Computed values

At the r2SCAN level, a (1 0 0)-oriented K₅BaTaP₄ surface (Cc) (remark: may be polar) shows a γ_surf of 0.43 J m-2. At the r2SCANh level, Mg₃Hg₁₂RuS₁₆ (I-43m) shows a mass per unit volume of 6.44 g cm⁻³ and an energy relative to competing phases of 114 meV/atom. At the r2SCAN level, Ba₃Mo₂O₉ (R-3c) shows an ε_∞ (r2SCAN) of 4.13. At the r2SCAN level, AgPtAsS₂ (Cmc2₁) shows an elastic shear modulus of 25 GPa and a modulus of elasticity of 69 GPa. At the r2SCAN level, the (10-14) surface of ScNbC2 (R-3m) (remark: on (10−14), next to C and Sc) shows a DFT-r2SCAN reaction barrier for H₂ dissociation from the adsorbed molecular precursor of 0.66 eV, a r2SCAN H₂(g) dissociative chemisorption barrier of 0.523 eV and a r2SCAN transition-state energy for H₂ dissociation of 0.52 eV. At the vdW-DF3-opt2 level, TiNb₂Te₆ (C2/m) shows a mass per unit volume of 7.06 g cm⁻³, an energy relative to competing phases of 25 meV/atom and a DOS at E_F of 0.68 per eV per atom. According to r2SCAN, rubidium tellurite (Rb₂TeO₃) (C2/m) has a mass per unit volume of 4.10 g cm⁻³, an energy relative to competing phases of 11 meV/atom and an E_coh per atom of 3.65 eV/atom. At the r2SCAN level, Cu₃₂H (Pm-3m) (non-spin-polarized) shows a mass per unit volume of 9.16 g cm⁻³, an E_coh per atom of 3.83 eV/atom and a DOS at E_F of 0.279 per eV per atom. At the PBEsol level, a (1 1 0)-oriented LaPtGe surface (I4₁md) shows a work function φ of 3.68 eV. At the r2SCAN level, Sc5S2 (C2/c) shows a V/N of 20.3 Å³/atom. According to r2SCAN+rVV10, the (111) surface of Sc2OsAu (Fm-3m) has a work function φ of 3.69 eV. At the r2SCAN level, a neutral O vacancy in Sc2Ti2O7 (C2/m) shows a change in net spin moment caused by a single vacancy of 0.00 μB. According to r2SCAN, a (2 1 1)-oriented SrPd₃O₄ surface (Pm-3n) has a γ_surf of 1.36 J m-2. According to r2SCAN, Hf2AlC MAX phase (P63/mmc) has a heat of formation of -0.78 eV/atom. According to r2SCAN, ZrNi₄Au (F-43m) (remark: the magnetic order is undecided) has a maximum local magnetic moment of 0.21 μB, a magnetisation μ_0M of 0.09 T, a magnitude of the spin polarization at the Fermi level of 23 % and an energy of the lowest non-ferromagnetic order relative to the ferromagnetic state of 0.0 meV per magnetic atom. At the r2SCAN level, AcSi2 (I41/amd) shows a heat of formation of -0.60 eV/atom.